Computed values

With DFT-r2SCAN, we obtain for cubic NiGa2 [#225] a volume of 14.8 Å3/atom.